Compound; Space group; Case; Method; Work function [eV]
In2BaGe6As2; R-3m; (10-17) facet; r2SCAN; 4.21
FeB-type TiSi; Pnma; (110) facet; r2SCAN; 4.06
NiTh4N3; Cmcm; (111) surface, no spin; r2SCAN; 2.60
SiTeSe; P2_1/m; (201) facet; r2SCAN+rVV10; 4.98